Relaxed structures from a DFT study of CoCp(CO)2 adsorbed on Ge(100)-(2×1), with one Cl on each dimer atom

They can include metastable forms and reference structures, such as a clean host or a free molecule. Learned potentials proposed many of the starting structures, and made any amorphous part.

A slab (C7Cl8CoGe56H21O2), relaxed in r2SCAN+rVV10 with the first 32 atoms held:
95
Lattice="11.3135 0 0 0 11.3135 0 0 0 32" pbc="T T F"
H 3.676 0.848 5.005
H 9.331 0.846 5
H 4.809 1.98 5.005
H 10.467 1.982 5
H 0.846 3.675 5
H 6.505 3.676 5.005
H 1.982 4.811 5
H 7.637 4.809 5.005
H 3.675 6.503 5
H 9.333 6.505 5.005
H 4.811 7.639 5
H 10.465 7.637 5.005
H 0.848 9.333 5.005
H 6.503 9.331 5
H 1.98 10.465 5.005
H 7.639 10.467 5
Ge 2.828 0 5.937
Ge 8.485 0 5.937
Ge 0 2.828 5.937
Ge 5.657 2.828 5.937
Ge 2.828 5.657 5.937
Ge 8.485 5.657 5.937
Ge 0 8.485 5.937
Ge 5.657 8.485 5.937
Ge 1.414 1.414 7.351
Ge 7.071 1.414 7.351
Ge 4.243 4.243 7.351
Ge 9.899 4.243 7.351
Ge 1.414 7.071 7.351
Ge 7.071 7.071 7.351
Ge 4.243 9.899 7.351
Ge 9.899 9.899 7.351
Ge 11.294 0.019 8.757
Ge 2.81 2.847 8.757
Ge 8.504 2.809 8.758
Ge 0.021 5.636 8.758
Ge 5.638 5.676 8.757
Ge 2.848 8.466 8.757
Ge 8.466 8.503 8.757
Ge 5.676 11.294 8.758
Ge 4.243 1.414 10.095
Ge 7.07 4.242 10.094
Ge 9.899 7.068 10.093
Ge 1.415 9.9 10.092
Ge 9.9 1.415 10.242
Ge 1.416 4.24 10.243
Ge 4.242 7.069 10.242
Ge 7.072 9.898 10.242
Ge 2.828 0 11.468
Ge 5.657 2.828 11.47
Ge 8.487 5.653 11.47
Ge 0.001 8.483 11.462
Ge 8.486 0.001 11.693
Ge 0.002 2.827 11.699
Ge 2.831 5.653 11.698
Ge 5.657 8.483 11.694
Ge 1.481 1.353 13.014
Ge 7.005 1.472 13.006
Ge 4.306 4.177 13.017
Ge 9.837 4.302 13.015
Ge 7.133 7.005 13.009
Ge 1.352 7.131 13.005
Ge 9.968 9.839 13.001
Ge 4.187 9.967 13.004
Ge 9.009 7.968 14.25
Ge 2.309 9.009 14.246
Ge 5.144 0.513 14.276
Ge 3.361 2.296 14.268
Ge 7.966 3.338 14.265
Ge 6.186 5.127 14.264
Ge 10.79 6.181 14.263
Ge 0.525 10.79 14.261
Cl 2.846 2.811 16.293
Cl 8.475 2.798 16.285
Cl 5.681 5.649 16.294
Cl 11.301 5.67 16.291
Cl 2.829 8.466 16.271
Cl 8.479 8.526 16.266
Cl 5.677 11.279 16.298
Cl 11.31 11.283 16.283
H 5.617 8.407 17.472
C 5.661 8.588 18.533
O 9.094 11.183 18.724
H 3.754 9.647 18.962
C 8.037 10.823 18.999
H 7.676 7.801 19.093
C 4.686 9.237 19.319
C 6.755 8.275 19.397
Co 6.455 10.308 19.43
C 5.877 0.612 19.532
O 5.492 1.691 19.603
C 6.42 8.668 20.734
C 5.153 9.278 20.683
H 4.625 9.724 21.512
H 7.045 8.552 21.605

A slab (C7Cl8CoGe56H21O2), relaxed in r2SCAN+rVV10 with the first 32 atoms held:
95
Lattice="11.3135 0 0 0 11.3135 0 0 0 32" pbc="T T F"
H 3.676 0.848 5.005
H 9.331 0.846 5
H 4.809 1.98 5.005
H 10.467 1.982 5
H 0.846 3.675 5
H 6.505 3.676 5.005
H 1.982 4.811 5
H 7.637 4.809 5.005
H 3.675 6.503 5
H 9.333 6.505 5.005
H 4.811 7.639 5
H 10.465 7.637 5.005
H 0.848 9.333 5.005
H 6.503 9.331 5
H 1.98 10.465 5.005
H 7.639 10.467 5
Ge 2.828 0 5.937
Ge 8.485 0 5.937
Ge 0 2.828 5.937
Ge 5.657 2.828 5.937
Ge 2.828 5.657 5.937
Ge 8.485 5.657 5.937
Ge 0 8.485 5.937
Ge 5.657 8.485 5.937
Ge 1.414 1.414 7.351
Ge 7.071 1.414 7.351
Ge 4.243 4.243 7.351
Ge 9.899 4.243 7.351
Ge 1.414 7.071 7.351
Ge 7.071 7.071 7.351
Ge 4.243 9.899 7.351
Ge 9.899 9.899 7.351
Ge 11.293 0.02 8.756
Ge 2.809 2.848 8.757
Ge 8.504 2.81 8.758
Ge 0.02 5.636 8.758
Ge 5.638 5.677 8.756
Ge 2.848 8.466 8.757
Ge 8.467 8.503 8.757
Ge 5.676 11.294 8.758
Ge 4.243 1.416 10.094
Ge 7.071 4.245 10.093
Ge 9.9 7.069 10.094
Ge 1.414 9.901 10.091
Ge 9.901 1.416 10.242
Ge 1.415 4.242 10.244
Ge 4.243 7.07 10.241
Ge 7.073 9.899 10.242
Ge 2.827 0.002 11.465
Ge 5.657 2.833 11.467
Ge 8.487 5.655 11.471
Ge 0.001 8.485 11.465
Ge 8.487 0.002 11.693
Ge 0.001 2.829 11.699
Ge 2.831 5.655 11.697
Ge 5.658 8.484 11.693
Ge 1.481 1.354 13.012
Ge 7.006 1.476 13.001
Ge 4.306 4.18 13.016
Ge 9.837 4.303 13.017
Ge 7.134 7.008 13.011
Ge 1.353 7.133 13.007
Ge 9.968 9.841 13.004
Ge 4.187 9.968 12.999
Ge 2.314 9.01 14.247
Ge 5.145 0.517 14.264
Ge 3.362 2.297 14.263
Ge 7.964 3.34 14.267
Ge 6.185 5.132 14.266
Ge 10.791 6.183 14.265
Ge 9.009 7.969 14.256
Ge 0.529 10.791 14.261
Cl 2.855 2.807 16.292
Cl 8.475 2.797 16.286
Cl 5.677 5.662 16.294
Cl 11.306 5.669 16.291
Cl 2.846 8.476 16.271
Cl 8.484 8.522 16.276
Cl 0.004 11.288 16.283
Cl 5.687 11.301 16.289
H 5.697 8.489 17.551
C 5.694 8.744 18.598
O 9.135 11.296 18.701
H 3.782 9.848 18.861
C 8.067 10.973 18.978
H 7.673 7.982 19.304
C 4.691 9.454 19.289
C 5.929 0.835 19.437
Co 6.471 10.515 19.416
O 5.57 1.926 19.453
C 6.744 8.482 19.532
C 5.097 9.587 20.667
C 6.353 8.967 20.821
H 4.537 10.095 21.437
H 6.933 8.905 21.727
